DFT (r2SCAN) gives samarium oxysulfide (P-3m1) (at 600 K) a phonon thermal conductivity (κph) of 6.8 W/m·K, a lattice contribution to thermal conductivity in the isotopically pure limit of 6.9 W/m·K, a polycrystalline lattice thermal conductivity (100 nm grain size) of 4.6 W/m·K, a lattice thermal diffusivity αL of 3.0 mm²/s, an isochoric heat capacity Cv of 2.24 MJ/(m³ K) and a heat-capacity-weighted phonon–phonon linewidth in per cent of frequency of 2.6. r2SCAN+rVV10 predicts that ScSiSe3 (R-3) (at 300 K) has an a-axis lattice thermal conductivity of 11 W/m·K, a lattice thermal conductivity κl in the b direction of 11 W/m·K and a lattice thermal conductivity along the c axis of 1.7 W/m·K.